{"compound": "a-InGaZnO4 surface at a coverage of 6.9 OH/nm²", "system": "band of the Si-O stretch of O bonded to Ga and Si (mixed with the Si-O stretch of OH bonded to Si; one mode per cell) at the reacting site after the step O-Si(SiCl3)Cl2* + H2O → O-Si(SiCl3)Cl(OH)* + HCl (earlier: Si2Cl6 binds at O-H and loses Cl as HCl; SiCl3 = trichlorosilyl), cell area 1.2 nm²", "method": "DFT-PBEsol", "remark": "such values missed their lab check in r2SCAN+rVV10; one small patch, and a learned potential made the glass; another conformer than in r2SCAN+rVV10; the product may have lower forms", "harmonic frequency ω [cm-1]": 1024}
{"compound": "hydroxylated (-111) surface of monoclinic HfO2 with 2.3 terminal OH/nm² and 2.3 bridging OH/nm²", "system": "band of the bend of OH bonded to two Hf (mixed with the Hf-O stretch of OH bonded to two Hf; the 4th highest in wavenumber of 4 such; one mode per cell) at the reacting site after the step O-HfCl3* + H2O → O-HfCl2(OH)* + HCl (earlier: HfCl4 binds at O-H and loses Cl as HCl), cell area 1.3 nm²", "method": "rev-vdW-DF2", "remark": "such values missed their lab check in r2SCAN+rVV10; the product may have lower forms", "harmonic frequency ω [cm-1]": 473}
{"compound": "4H-SiC", "system": "B–Mg complex (BSi–MgSi), 4H polytype, charge -1, C1 symmetry, local vibrational mode: the highest of 3, mostly of atoms other than the defect's B, in a phonon gap", "method": "HSE06 at r²SCAN's lattice", "remark": "its lab check passed, but had no case like this; the ground state's spin is unsure", "harmonic frequency ω [cm-1]": 720}
{"compound": "bare (100)-oriented Cu", "system": "band of the antisymmetric Cu-N stretch of N bonded to two C and two Cu (mixed with the skeletal bend at N bonded to two C and two Cu; one mode per cell) at the reacting site after the step SiMe3(NMe2) → SiMe3* + NMe2*, cell area 1.0 nm²", "method": "r²SCAN+rVV10", "remark": "such values missed their lab check in r2SCAN+rVV10; the product may have lower forms", "harmonic frequency ω [cm-1]": 393, "harmonic wavenumber with deuterium substituted for hydrogen [cm-1]": 355}
{"compound": "bare Ru(0001)", "system": "gain peak (mostly the scissor of CH2 bonded to three Ru) in the infrared difference spectrum (after less before, reacting groups only, field normal to the surface, 20 cm-1 line width) of the step Me* → CH2* + H* (earlier: Me is adsorbed alone), 1.0 nm² cell", "method": "r²SCAN+rVV10", "remark": "such values missed their lab check in r2SCAN+rVV10; the product may have lower forms", "harmonic frequency ω [cm-1]": 1569}
{"compound": "otherwise H-terminated Si(001)-2×1", "system": "band of the Si-B stretch of BH2 bonded to two Si (one mode per cell) at the reacting site after the step BH3(g) → BH2* + H* (at neighbouring atoms of two dimers in one row (bare Si and bare Si)), cell area 2.4 nm²", "method": "rev-vdW-DF2", "remark": "the product may have lower forms", "harmonic frequency ω [cm-1]": 706}
{"compound": "hydroxylated wurtzite ZnO(0001) slab carrying 5.6 bridging OH groups per square nanometer", "system": "band of the Hf-O stretch of OH bonded to Hf and Zn (one mode per cell) at the reacting site after the step O-H* + HfCl4 → O-HfCl3* + HCl, cell area 1.1 nm²", "method": "r²SCAN+rVV10", "remark": "such values missed their lab check in r2SCAN+rVV10; the slab has an unscreened polarization field; the product may have lower forms", "harmonic frequency ω [cm-1]": 643, "harmonic wavenumber with deuterium substituted for hydrogen [cm-1]": 631}
{"compound": "alpha-cristobalite SiO2 (101) surface carrying 4.9 × 10¹⁴ single silanols/cm²", "system": "band of the Si-O stretch of OH bonded to Hf and Si (mixed with the torsion of OH bonded to Si; 2 modes per cell) at the reacting site before the step Hf-O-H* + AlMe3 → Hf-O-AlMe2* + CH4 (earlier: HfCl4 binds at O-H and loses Cl as HCl, then H2O replaces the grafted group's Cl with OH, releasing HCl (three times)), cell area 1.6 nm²", "method": "r²SCAN+rVV10", "remark": "such values missed their lab check in r2SCAN+rVV10", "harmonic vibrational frequency (intensity-weighted average) [cm-1]": 843, "harmonic wavenumber with deuterium substituted for hydrogen [cm-1]": 734}
{"compound": "bare Mo(110)", "system": "band of the umbrella of CH3 bonded to Si (one mode per cell) at the reacting site before the step Cl* + SiMe3* → SiMe3Cl (earlier: SiMe3Cl dissociates at its bond to Cl), 1.1 nm² cell", "method": "rev-vdW-DF2", "remark": "such values missed their lab check in r2SCAN+rVV10", "harmonic frequency ω [cm-1]": 1209}
{"compound": "m-ZrO2", "system": "Ga–Si complex (GaZr–SiZr), charge -1, C1 symmetry, local vibrational mode: the 3rd highest of 3", "method": "DFT (r2SCAN)", "remark": "its lab check passed, but had no case like this; may lie within the host's longitudinal optical band", "harmonic frequency ω [cm-1]": 849, "harmonic LVM frequency ω with ³⁰Si instead of ²⁸Si as the defect Si atom [cm-1]": 841}
{"compound": "β-Si3N4(0001) with 6.0 NH2 and 6.0 NH per nm²", "system": "band of the bend of NH bonded to two Si (mixed with the antisymmetric Si-N stretch of NH bonded to two Si; the higher in wavenumber of 2 such; one mode per cell) at the reacting site before the step N-H* + N-HfCl3* → (N)2HfCl2* + HCl (earlier: HfCl4 binds at N-H and loses Cl as HCl), 1.5 nm² cell", "method": "DFT-PBEsol", "remark": "such values missed their lab check in r2SCAN+rVV10", "harmonic frequency ω [cm-1]": 1121}
{"compound": "HfZrO4", "space_group": "Pc", "system": "N–Sr complex (NO–SrHf), polar orthorhombic phase, Hf and Zr in alternate (001) planes, charge -1, at a 4-fold site of O, C1 symmetry, local vibrational mode: the only one, mainly a stretch of O-N", "method": "DFT (r2SCAN)", "remark": "its lab check passed, but had no case like this; may lie within the host's longitudinal optical band", "harmonic frequency ω [cm-1]": 807, "harmonic wavenumber after ¹⁴N → ¹⁵N isotopic substitution at the defect N atom [cm-1]": 796}
{"compound": "hexagonal La2O3", "system": "Zr–H complex (Zr_La–H_i), charge +2, C1 symmetry, local vibrational mode: the 3rd highest of 3 found about its light atoms, a bend or wag of H across its bond to O", "method": "HSE06 at r²SCAN's lattice", "remark": "the structure may be metastable in r2SCAN; further local modes may be missing", "harmonic frequency ω [cm-1]": 960}
{"compound": "bare p(2x2) Ge(100) slab with buckled Ge–Ge dimers", "system": "band of the rock of CH3 bonded to N (the 2nd highest in wavenumber of 4 such; one mode per cell) at the reacting site after the step SiMe3(NMe2) → SiMe3* + NMe2*, cell area 1.3 nm²", "method": "rev-vdW-DF2", "remark": "the product may have lower forms", "harmonic frequency ω [cm-1]": 1107}
{"compound": "hexagonal GaN", "system": "In–Si complex (InGa–SiGa), charge +1, C1 symmetry, local vibrational mode: the 4th highest of 7, mainly a stretch of N-Si", "method": "DFT (r2SCAN)", "remark": "may lie within the host's longitudinal optical band", "harmonic frequency ω [cm-1]": 763, "harmonic LVM frequency ω with ³⁰Si instead of ²⁸Si as the defect Si atom [cm-1]": 759, "ν̃_harm (¹⁴N → ¹⁵N at an N 1.79 Å from the defect Si) [cm-1]": 751}
{"compound": "zinc-blende InP", "space_group": "F-43m", "system": "N–O complex (NP–OP), charge +1, Cs symmetry, local vibrational mode: the highest of 6, mainly a stretch of In-N", "method": "PBEsol at r²SCAN's lattice", "remark": "the structure may be metastable in r2SCAN", "harmonic vibrational frequency (64-site supercell, single k-point) [cm-1]": 470}
{"compound": "clean Si0.5Ge0.5(001)-2×1", "system": "band of the Si-H stretch of SiH bonded to two Ge and Si (one mode per cell) at the reacting site after the step Si2H6(g) → Si2H5* + H* (at the two atoms of one dimer (bare Si and bare Si)), 2.5 nm² cell", "method": "r²SCAN+rVV10", "remark": "the product may have lower forms", "harmonic frequency ω [cm-1]": 2154, "ν_anh (Morse estimate) [cm-1]": 2074, "harmonic wavenumber with deuterium substituted for hydrogen [cm-1]": 1549}
{"compound": "CuAu-type InGaAs2", "system": "Zn–H complex (Zn_Ga–H_i), In and Ga in alternate (001) planes (the real alloy is mostly random), charge 0, Cs symmetry, local vibrational mode: the 3rd highest of 3, a bend or wag of H across its bond to As", "method": "HSE06 at r²SCAN's lattice", "harmonic vibrational frequency (64-site supercell, single k-point) [cm-1]": 388}